First-principles data

Crystal  Symmetry  Case  Method  Remark  Result
Mg$_{4}$ZnO$_{5}$  No. 87  -  GGA-PBEsol  doubtful  hole mass (harmonic mean over directions) 2.381 m_e
Ga$_{4}$PAs$_{3}$  No. 38  +3% (001) biaxial strain  GGA-PBEsol  -  energy relative to the unstrained cell 13.94 meV/atom; mean in-plane stress, positive in tension 3.260 GPa
GeTiO$_{4}$  No. 164  P$\bar{3}$m1 ordered phase, 62% dissimilar pairs  LDA+U  -  energy relative to the P-6m2 order 14.48 meV/atom
simple cubic Si  -  at 10 GPa  GGA-PBE  -  density of states within about 0.2 eV of the Fermi level 0.401 states/eV per atom; mean Fermi velocity 13.30 10⁵ m/s